First-principles data

- Ti2Ta (space group P6/mmm), (10-11) surface, 9.1 Å film: EAM (force field) (remark: doubtful: the cells may differ in a second way, such as a distortion that only some of them made, so their differences needn't come from the stated change) γ_surf 1.39 J m⁻²
- Al21Si2P10As9 (space group P3, trigonal), far configuration: r2SCAN length of lattice vector a 10.45 Å, lattice parameter c 9.692 Å, shortest Si–Si distance 6.843 Å